Simulation summary

- Dy2InSe (Cmcm): r2SCAN meta-GGA shear modulus 39 GPa, Young's modulus 99 GPa